When Ca2ScRuO6 in P21/c is calculated with r2SCAN, with HSE06's ε∞, the static k value is 25.2.